DFT results

According to DFT-PBEsol, a theta-tantalum mononitride(11-20) slab (7.3 Å slab) has a surface energy of 3.45 J/m2. At the DFT-PBEsol level, a PtAgCu2(110) slab [Pmm2, orthorhombic] (4.4 Å slab) shows a surface energy of 1.47 J/m2. At the DFT-PBE level, the (100) surface of HfZr5N6 [C2/m] (20.7 Å film) shows a surface energy of 1.42 J/m2. At the DFT-PBE level, a CdSnTe3(11-20) slab [R3m, rhombohedral] (6.5 Å slab) shows a surface energy of 0.20 J/m2. According to PET-OMat-S (machine-learned potential), an iron sesquioxide(0001) slab [R-3c, rhombohedral] (4.4 Å slab) has a surface energy of 1.19 J/m2. Experimentally, Fe2O3 (haematite, R-3c) has a mean surface energy of 1.357 J/m² (surface free energy in vacuo). According to DFT-PBE, the (11-20) surface of SnGeSTe [R3m] (6.2 Å film) (remark: doubtful: it includes the strain energy of another functional's geometry) has a surface energy of 0.31 J/m2. According to DFT-PBE, a simple cubic germanium(111) slab (7.7 Å slab) (remark: doubtful: it includes the strain energy of another functional's geometry) has a surface energy of 0.60 J/m2. In the lab, Ge (Fd-3m) shows a surface energy of 1.06 J/m² ((111) face, specific surface energy of cleavage plane, near liquid nitrogen temperature). According to DFT-r2SCAN, an eta2-AlCu(100) slab [C2/m, monoclinic] (10.9 Å slab) (remark: doubtful: it includes the strain energy of another functional's geometry) has a surface energy of 1.71 J/m2. At the DFT-PBEsol level, a TiW4(0001) slab [R-3m, rhombohedral] (4.6 Å slab) (remark: doubtful: it includes the strain energy of another functional's geometry) shows a surface energy of 3.58 J/m2. At the AM05 level, a L12 HfRh3(111) slab (9.1 Å slab) (remark: doubtful: it includes the strain energy of another functional's geometry) shows a surface energy of 2.47 J/m2. At the PW91 level, an IrPtSi2(010) slab [P2_1/m, monoclinic] (3.5 Å slab) shows a surface energy of 1.49 J/m2. At the DFT-PBEsol level, the (10-10) surface of BaMoS3 [P63/mmc] (11.5 Å film) shows a surface energy of 0.31 J/m2.